Computed values

the bond-breaking step MoCl5* → MoCl4* + Cl* on boron-precovered molybdenum (321), 16.2 B nm⁻² (slab area 1.11 × 10⁻¹⁴ cm² per cell) was studied in harmonic transition-state theory on r2SCAN+rVV10//rev-vdW-DF2 (remark: the same calculation in rev-vdW-DF2 missed its lab check on clean surfaces' barriers; the search may have missed a lower arrangement of the layer; may be too fast, as any rise to the separated fragments isn't counted), where its log10 of the reaction probability per collision from the gas (300 °C) equals 0.0.

the dissociation of adsorbed CH3CH2I into CH3CHI* and H* on Ru(0001) bearing 1.3 1,5-cyclooctadiene per nm² (1.59 nm² cell, cod: 1,5-cyclooctadiene) was studied in harmonic transition-state theory on RPBE//rev-vdW-DF2 (remark: a lower path, on which other bonds change too, may exist; any barrier to entering the layer is left out; may be too fast, as any rise to the separated fragments isn't counted; a reactant or product has no intact minimum; further bonds break past the saddle), where its log10 of the reaction probability per collision from the gas (300 °C, if the layer doesn't block it) equals -9.8.